According to r2SCAN+rVV10, a film of cubic lanthanum antimonide (100) on orthorhombic ScAlN2(010) [wurtzite (10-10)] has a shortest distance across of 2.30 Å and an interface dipole of 1.54 eV.
At the r2SCAN+rVV10 level, a film of tetragonal MnIr(101) on tetragonal iron(II) fluoride (101) shows a shortest distance across of 2.09 Å and an interface dipole of 0.47 eV.